Simulation summary

We ran rev-vdW-DF2//r²SCAN+rVV10 on the etch step (*O)SiF3 + HF(g) + MeOH(g) → *OH + CH3OH(g) + SiF4(g) (HF breaking the last Si-O back bond, with MeOH as the proton's relay; once the site has reacted with 2 HF) on (101)-oriented α-cristobalite SiO$_{2}$ with 4.9 single surface silanol groups per square nanometer (lateral cell size: 1.63 nm²) (remark: not checked against measurements) and found that its combined adsorption energy E$_{ads}$ of both molecules in the pre-reaction complex (negative if favourable) is -1.26 eV, its energy of the separated products relative to the separated reactants is -0.12 eV, its reaction energy ΔE at the most favourable site found (isolated reactants to isolated products) is -0.20 eV, its reaction energy from separated reactants to adsorbed products is -1.19 eV and its ΔE$_{des}$ for removal of both gas-phase products is 1.07 eV.